Within PBE, a Ta_Zr center (site 1 of 2) in monoclinic ordered Hf₀.₂₅Zr₀.₅Ti₀.₂₅Si (Pm, no. 6) (with 25% tantalum) is found to have an electronic DOS in a window of about ±0.4 eV centered on the Fermi energy of 0.361 states/eV per atom.